DFT results

Cu2Sb2S5 (space group C2/m), two-dimensional crystal, 1 monolayer
functional: mBEEF
remark: doubtful: it includes the strain energy of another functional's geometry
formation energy per atom: -0.1 eV per atom

Mg2ZnO3 (space group P4/nmm)
functional: GGA-PBEsol
formation energy per atom: -2.3 eV per atom

Fe7GaAl4 (space group P-3m1)
functional: GGA-PBEsol
formation energy per atom: -0.2 eV per atom

Cd3HgMg4S2Se6 (space group Cm)
functional: PET-OMAD-S (machine-learned potential)
formation energy per atom: -0.9 eV per atom

Ti6MoCo5 (space group Cmmm)
functional: HSE
remark: doubtful: it includes the strain energy of another functional's geometry
formation energy per atom: -0.1 eV per atom

Na3AgAu2C6 (space group C2/m)
functional: r²SCAN+rVV10
formation energy per atom: 0.3 eV per atom

Fe12ZnInGe2 (space group I4/mmm)
functional: BEEF-vdW
remark: doubtful: it includes the strain energy of another functional's geometry
formation energy per atom: 0.0 eV per atom

Fr6Rb2Cu5Ag3 (space group Fmmm)
functional: GGA-PBEsol
formation energy per atom: 0.5 eV per atom

V2Ir3Al (space group P4/mmm)
functional: HSE
remark: doubtful: it includes the strain energy of another functional's geometry
formation energy per atom: -0.8 eV per atom

Cu6InSn (space group P-6m2)
functional: MACE-MPA-0 (machine-learned potential)
formation energy per atom: 0.0 eV per atom

Cu4ZnHgGe2Se6Te2 (space group Amm2)
functional: BEEF-vdW
remark: doubtful: it includes the strain energy of another functional's geometry
formation energy per atom: -0.2 eV per atom

HgZn2SSe2 (space group Imm2)
functional: PET-OMat-S (machine-learned potential)
formation energy per atom: -0.5 eV per atom

Zn6InGa8 (space group R-3)
functional: LDA
remark: doubtful: it includes the strain energy of another functional's geometry
formation energy per atom: 0.1 eV per atom

Ti2VSn2S10 (space group C2/m)
functional: r²SCAN
remark: doubtful: it includes the strain energy of another functional's geometry
formation energy per atom: -1.0 eV per atom

Sc4Mn4SiGe3 (space group Pm)
functional: GGA-PBEsol
remark: not the ground state
formation energy per atom: -0.6 eV per atom

HfZr2N3 (space group P2_1/m)
functional: GGA-PBEsol
formation energy per atom: -1.9 eV per atom

Ta2MoCrN4 (space group P-6m2)
functional: HSE
remark: doubtful: it includes the strain energy of another functional's geometry
formation energy per atom: -0.5 eV per atom

PdPt5AlIn (space group Immm)
functional: SevenNet-0 (machine-learned potential)
formation energy per atom: -0.5 eV per atom

MgSc2Ir (space group P4/mmm)
functional: PET-OMAD-S (machine-learned potential)
remark: doubtful: it relaxed to a cell whose proportions differ from the given one's by over 8%
formation energy per atom: -0.5 eV per atom

RbNbCl6 (space group R-3)
functional: LDA
formation energy per atom: -1.9 eV per atom

La6ZnIn (space group I4/mmm)
functional: SOGGA
remark: doubtful: it includes the strain energy of another functional's geometry
formation energy per atom: -0.2 eV per atom

Si2S3Se (space group Cm)
functional: r²SCAN+D3(BJ)
formation energy per atom: -0.7 eV per atom

Ba4Zn2AsP3 (space group P1)
functional: SevenNet-0 (machine-learned potential)
formation energy per atom: -0.9 eV per atom

molybdenum triselenide (MoSe3) (space group Cmcm)
functional: rVV10
formation energy per atom: 0.0 eV per atom